rearranged form of bare β-Ga2O3(010), recoil ejection of Ga from the surface, kick 25° from the outward normal at a random open azimuth to the Ga atom, which has 4 Ga-O bonds to the surface and lies 0.29 Å below the highest atom, 1.37 nm² cell at 0 K, one trajectory after a recoil of 15.52 eV
functional: r2SCAN molecular dynamics
magnetic moment within the Ga's atomic spheres (at 9.76 fs): 0.00 μB
magnetic moment within the Ga's atomic spheres (at 19.12 fs): 0.21 μB
magnetic moment within the Ga's atomic spheres (at 29.64 fs): 0.22 μB
magnetic moment within the Ga's atomic spheres (at 41.08 fs): 0.02 μB
magnetic moment within the Ga's atomic spheres (at 55.33 fs): 0.00 μB
magnetic moment within the Ga's atomic spheres (at 68.4 fs): 0.00 μB